r2SCAN+U run on Na2MnF4 in No. 55 finished: atomic volume = 12.6 Å^3/atom